DFT results

[r2SCAN+rVV10] AlFeSb (space group P3m1): largest local moment = 2.33 Bohr magnetons, saturation magnetisation μ_0M_s = 0.00 T, magnitude of the spin polarization at the Fermi level = 0.00 %, energetic preference for ferromagnetism over the lowest-lying alternative ordering = -81 meV per magnetic atom
[r²SCAN] ScMn3O6 (space group P1): ΔEf = -2.43 eV atom⁻¹
[r2SCAN+rVV10] AlBSF4 (space group P21): density = 2.63 g/cm^3, formation energy with respect to competing phases = 66 meV atom⁻¹, cohesive energy (E_coh) = 5.24 eV atom⁻¹
[r²SCAN] Tc2Nb4O15 (space group C2/c), spin polarization neglected: density = 5.44 g/cm^3, cohesive energy (E_coh) = 6.24 eV atom⁻¹, DOS at EF = 0.348 per eV per atom
[r2SCAN+U] PbNiO4B (space group Pnma): atomic volume = 11.7 Å^3/atom
[r2SCAN+rVV10] RuZnF7 (space group P-3): largest local moment = 1.53 Bohr magnetons, saturation magnetisation μ_0M_s = 0.00 T, energetic preference for ferromagnetism over the lowest-lying alternative ordering = -2 meV per magnetic atom
[r²SCAN] Ca3TeSe2 (space group P21/m): ΔEf = -2.17 eV atom⁻¹
[r²SCAN] GaCuMn2 (space group P4/mmm): density = 7.33 g/cm^3, formation energy with respect to competing phases = 79 meV atom⁻¹, cohesive energy (E_coh) = 3.40 eV atom⁻¹, DOS at EF = 0.61 per eV per atom
[r²SCAN] YSrO2 (space group P21/m): density = 4.66 g/cm^3, formation energy with respect to competing phases = 59 meV atom⁻¹, cohesive energy (E_coh) = 6.01 eV atom⁻¹, DOS at EF = 0.08 per eV per atom
[r2SCAN+rVV10] K16LiV8Mn7H48 (space group R3m): magnetization M = 0.38 μB/atom
[r²SCAN] Al5Mn2 (space group P63/mmc), (21-32) surface: E_vac − EF = 4.22 eV
[r²SCAN] VLiNa2O4 (space group I-4): ΔEf = -2.40 eV atom⁻¹
[r2SCAN+rVV10] BiZn2Au (space group P21/m): ΔEf = -0.12 eV atom⁻¹
[r²SCAN] Al8Fe3Mn (space group P42/mnm), spin polarization neglected: ΔEf = -0.20 eV atom⁻¹
[r²SCAN] Mn4MgGe3 (space group P4mm): density = 5.75 g/cm^3, formation energy with respect to competing phases = 65 meV atom⁻¹, cohesive energy (E_coh) = 3.45 eV atom⁻¹, DOS at EF = 0.37 per eV per atom
[r²SCAN] HfCuY2O6 (space group P4/mmm) (remark: the magnetic order is undecided): magnetization M = 0.09 μB/atom
[r²SCAN] AgMoBaP3 (space group P2): ΔEf = -0.57 eV atom⁻¹
[r²SCAN] Be2NiSc (space group R-3m), (01-12) surface, spin polarization neglected: E_vac − EF = 3.68 eV
[r²SCAN] Ti15FeC15N (space group R-3m): atomic volume = 10.0 Å^3/atom
[GGA-PBEsol] Mn3Ti3N (space group Fd-3m): atomic volume = 11.8 Å^3/atom
[r²SCAN] CoFeGe2 (space group P-3m1): magnetization M = 0.00 μB/atom
[a fit to the RPA's screening (on r2SCAN's bands)] bismuth(III) oxide (space group I-43d): inverse screening length μ = 1.19 Å⁻¹
[r²SCAN] In3C2 (space group P-3m1): density = 6.88 g/cm^3, formation energy with respect to competing phases = 854 meV atom⁻¹, cohesive energy (E_coh) = 3.63 eV atom⁻¹, DOS at EF = 0.06 per eV per atom
[r2SCAN+rVV10] Sn3O5Te (space group P2/m): atomic volume = 15.8 Å^3/atom
[r²SCAN] GaMn2YGe (space group I4mm): largest local moment = 3.58 Bohr magnetons, saturation magnetisation μ_0M_s = 0.00 T, magnitude of the spin polarization at the Fermi level = 0.00 %, energetic preference for ferromagnetism over the lowest-lying alternative ordering = -112 meV per magnetic atom
[r2SCAN+rVV10] Ba4P2S (space group I-42d), (100) surface: surface formation energy = 0.67 J/m2
[r²SCAN] In2HfO5 (space group P21/c): ΔEf = -2.52 eV atom⁻¹
[r²SCAN] RhAlBaO4 (space group Pmmn): density = 5.87 g/cm^3, formation energy with respect to competing phases = 70 meV atom⁻¹, cohesive energy (E_coh) = 5.59 eV atom⁻¹
[r2SCAN+rVV10] Rb3SbTe4 (space group Cmc21): computed energy gap = 0.76 eV
[r²SCAN] HfFeMnN3 (space group Imm2): computed energy gap = 0.00 eV
[r2SCAN+rVV10] ScCrTaO7 (space group P1): density = 5.08 g/cm^3, formation energy with respect to competing phases = 21 meV atom⁻¹, cohesive energy (E_coh) = 6.40 eV atom⁻¹
[r²SCAN] BeFeSi2 (space group Fm-3m): ΔEf = 0.22 eV atom⁻¹